Formula, Case, Method, Remark, Zn 2p core-level shift (CLS) from the mean Zn binding energy in the pristine film [eV]
amorphous InGaZnO4 quenched at 3 K/ps, "Zn atom (neighbours O at 1.92, 1.93 and 2.12 Å; H at 1.63 Å; nearest metal Ga at 3.03 Å; 1.63 Å from the defect) at interstitial H (charge -1; as H on metal; nearest metals Zn at 1.6 Å, In at 1.8 Å, In at 3.4 Å, In at 3.4 Å and Zn at 3.4 Å)", r²SCAN ΔSCF, "not checked against measurements; a learned potential made the glass; usually not the lowest form at this charge; includes a lasting rearrangement of the glass; without the cell's charged background, about 0.2 eV higher per unit of positive charge", -0.18